Calculated properties

Li2ScO2F (#164)
functional: LAK
formation energy: -3.24 eV per atom

ScIn4GaN6 (#12)
functional: PET-OMAD-S (machine-learned potential)
formation energy: -0.23 eV per atom

CdPbP2 (#122)
functional: r²SCAN
formation energy: 0.00 eV per atom

AgAuZnSiTe4 (#82)
functional: GGA-PBEsol
formation energy: -0.08 eV per atom

Sr2Zn (#140)
functional: DFT-LDA
remark: doubtful: it includes the strain energy of another functional's geometry
formation energy: -0.04 eV per atom

Mg3Sr3As4P2 (#189)
functional: MACE-MPA-0 (machine-learned potential)
formation energy: -0.76 eV per atom

CaRhZn (#74)
functional: r²SCAN
formation energy: -0.51 eV per atom

AgInSe2 (R-3m)
functional: DFT-LDA
formation energy: -0.34 eV per atom
experiment: AgInSe2 (I-42d): formation enthalpy = -241.8 kJ/mol